First-principles data

barium titanium selenide BaTi2Se5 [P21/m]; DFT-r2SCAN; heat of formation: -1.52 eV/atom